DFT results

When CrCoAl2 (#123) is calculated with PBEsol, the modulus of rigidity is 86 GPa and the Young's modulus (Y) is 215 GPa.

We ran r²SCAN on CsCl-type PdIn and found that its modulus of rigidity is 35.1 GPa and its Young's modulus (Y) is 96.8 GPa.